compound, symmetry, case, method, remark, average electron effective mass [m0], expt.
Mo4S4Se3Te, Pm, -, GFN1-xTB (tight binding), doubtful: it relaxed to a cell whose proportions differ from the given one's by over 8%, 0.92, -
Ge2SeS, Pmc21, -, revPBE, -, 0.25, -
rhombohedral ordered YSc0.5In0.5N2, R-3m, 1 + 1 superlattice, PBE, -, 0.39, -
hexagonal C3HfSi2, P63mc, -, TPSS, -, 0.77, -
monoclinic ordered Zn0.25Cd0.25Hg0.5S, Pm, 1 + 1 superlattice, GLLB-SC, -, 0.11, -
tausonite (O3SrTi), -, -, r2SCAN, -, 0.60, "electron mass = 1.3 m_e (density-of-states, degenerate n-type, Schottky barrier tunnelling)"
monoclinic ordered Sn0.5Ge0.5Te0.25S0.25Se0.5, Pm, 2 + 2 superlattice, MS2, doubtful: the gap is so narrow that the bands may be inverted, 0.22, -
tetragonal CsRbSe (cesium rubidium selenide), P4/nmm, 1 + 1 superlattice, r2SCAN, -, 0.34, -